| Crystal | Symmetry | Theory | Atomic volume [Å^3/atom] |
|---|---|---|---|
| AmTe2O5Br | I4/mmm | r2SCAN+rVV10 | 15.0 |
| Sr3Ca2Ag4 | C2/m | r2SCAN | 32.3 |